Cr3FeNa4O8 in C2, no. 5 by PBE+U => maximum site-projected spin moment 4.270 μB
ClMn2P in R-3m, no. 166, under 1.5 GPa by DFT (PBE) => maximum site-projected spin moment 3.627 μB
AuBiCr2O6 in R3, no. 146 by r2SCAN meta-GGA => maximum site-projected spin moment 2.830 μB
cubic lanthanum ferrite, under 4 GPa by revPBE (remark: doubtful) => maximum site-projected spin moment 2.511 μB [measured: LaFeO3 (Pnma) at ambient pressure: ordered moment 4.6 μB (for Fe)]